[MS-B86bl] MgV4InN2 (P-6m2, no. 187): density of states within about 0.2 eV of the Fermi level = 0.727 states/eV per atom
[PBEsol] BaAuAl6 (P4/mmm): resistivity at 300 K = 15.9 μΩ cm